Calculated properties

1. W [Im-3m, cubic], vacancy-assisted diffusion of substitutional Mg on W sites, path: the lowest for long-range travel: r²SCAN (remark: the same calculation in PBEsol missed its lab check) lowest principal value of the saddle's elastic dipole less the ground state's orientation average (positive if it expands the crystal) -3.4 eV, middle principal value of the saddle's elastic dipole less the ground state's orientation average (positive if it expands the crystal) 2.8 eV, highest principal value of the saddle's elastic dipole less the ground state's orientation average (positive if it expands the crystal) 5.9 eV
2. a-In–Ga–Zn–O with cation ratio In:Ga:Zn = 1:3:6, Zn atom (bonded to 4 O; 3.02 Å from the defect) at interstitial H (charge -1; as a hydroxyl; nearest metals Zn at 2.5 Å, Zn at 2.6 Å, In at 2.7 Å, Ga at 3.0 Å and Zn at 3.0 Å): r²SCAN (remark: not checked against measurements; a learned potential made the glass; it may ionize in a larger cell; metals trap two of the electrons, and in HSE06 such forms are almost never as stable as charge +1; includes a lasting rearrangement of the glass; without the cell's charged background, about 0.2 eV higher per unit of positive charge; with the core hole its sign may differ) initial-state Zn 1s binding-energy shift (relative to its element's mean in the defect-free film) -0.32 eV, initial-state Zn 1s binding-energy shift (relative to the same atom without the defect) -0.11 eV
3. prereaction complex for MoCl5(g) + HOSiH2OSiH2OH(g) → Mo(OSiH2OSiH2OH)Cl4(g) + HCl(g), doublet; path: proton relay through the neighboring OH; second reactant: a molecular model of a pair of neighbouring silanols; surface modeled: silica: PBE0-D3(BJ)//ωB97X-D3(BJ) (remark: not checked against measurements) enthalpy at 298 K relative to the separated reactants -67.7 kJ/mol
4. low-density amorphous form of SiO2, one CO molecule, at one cell's lowest site, centred 3.34 Å from the nearest atom of the undisturbed glass, closest contact C to O 3.10 Å: rev-vdW-DF2 on r2SCAN+rVV10 geometries (remark: not checked against measurements; the glass is a bond-switching model) solution energy (from the free gas, negative if bound) -0.27 eV
5. m-HfO2, Ag_{Hf} center, net spin 1 μB at charge -2 and 0 μB at charge -3: DD-r2SCAN (remark: such values missed their lab check) relaxation energy (charge -2, from the geometry of charge -3) 1.14 eV, Huang Rhys factor (charge -2, from the geometry of charge -3) 45, effective phonon energy (charge -2, along the -2/-3 configuration coordinate) 20 meV, relaxation energy (charge -3, from the geometry of charge -2) 1.30 eV, Huang Rhys factor (charge -3, from the geometry of charge -2) 53, effective phonon energy (charge -3, along the -2/-3 configuration coordinate) 20 meV
6. reaction TiCp(NH)Cl* → TiCpCl* + NH* on N/Ti-terminated TiN(100): optB88-vdW//rev-vdW-DF2 (remark: the same calculation in rev-vdW-DF2 missed its lab check) activation barrier from the adsorbed reactant 2.42 eV
7. wz-AlN:Zn,V with 4.17% Zn and 2.08% V as percentages of all cation sites, stress-free, one quasi-random Al45Zn2VN48 cell: HSE longitudinal sound speed along c at open circuit 10.69 km/s
8. Br-covered Ir(111) at a coverage of 11.8 Br atoms/nm², starting from the clean surface, removal of one surface atom as IrBr2(g), 0.76 nm² cell: rev-vdW-DF2//r2SCAN+rVV10 (remark: not checked against measurements; a rebuilt layer, which a real surface needn't reach; an upper bound) removal energy (at the easiest site found, with any ligands taken from the surface) 3.33 eV
9. Ru(cyclo[C(CHCH3)CHCHCHCH]) adsorbed on Ru/Si-terminated CsCl-type RuSi(110): rev-vdW-DF2 (remark: this method missed its lab check) formation energy (against Ru(s), CH4(g) and H2(g)) 7.00 eV
10. diamond-structure Ge (Fd-3m) in which Si replaces 1.85% of the atoms (N_Si = 8.1×10²⁰ cm⁻³), periodic array of neutral dopants, at the undoped r2SCAN lattice, no spin-orbit coupling, conduction band edge taken at L: TASK on r2SCAN geometries (remark: not checked against measurements) band velocity relative to the undoped band's (corrected for the array's band folding, conduction band, at the level that one electron per dopant would reach) 1, spectral weight kept by the unfolded band (conduction band, at the level that one electron per dopant would reach) 99 %, share of the band on Si (conduction band, at the level that one electron per dopant would reach) 1.9 %, share of the band on the replaced atom before doping (conduction band, at the level that one electron per dopant would reach) 1.9 %
11. Sn-substituted perovskite BaTiO3 (5 Sn on Ti sites per 8 formula units), one quasi-random cell, stress-free, space group Amm2, pseudocubic axes a ≤ b ≤ c: PBEsol on r2SCAN+rVV10 geometries (remark: not checked against measurements) mean Born effective charge of Ba along a 2.77 e, mean Born effective charge of Ba along b 2.79 e, mean Born effective charge of Ba along c 2.79 e, mean Born effective charge of Ti along a 5.78 e, mean Born effective charge of Ti along b 5.61 e, mean Born effective charge of Ti along c 5.61 e
12. h-TiAl2, with the a axis shorter than b: TASK (remark: not checked against measurements) Fermi surface area summed over both spins 16.3 Å⁻², mean Fermi velocity 5.45 ×10⁵ m/s, density of states at the Fermi level 0.325 states/(eV atom)